DFT results

crystal; space group; functional; polycrystalline shear modulus in the Voigt-Reuss-Hill approximation [GPa]; Hill Young's modulus EH [GPa]
TiPdSi2; Pmc21; MACE-MPA-0 (machine-learned potential); 25.52; 68.65